amorphous SiO2 with a surface OH density of 4.1 nm⁻², Cl atom (in BCl; bonded to B) of the adsorbed product of the step O-H* + O-BCl2* → (O)2BCl* + HCl (earlier: BCl3 binds at O-H and loses Cl as HCl), surface coverage 0.69 nm⁻² by PBEsol ΔSCF on r2SCAN+rVV10 geometries (remark: not checked against measurements; one small patch, and a learned potential made the glass; the surface is metastable, as it has a lower form; the product may have lower forms) -> Cl 2p3/2 binding energy minus that of Cl bonded to B in gaseous BCl3 -1.10 eV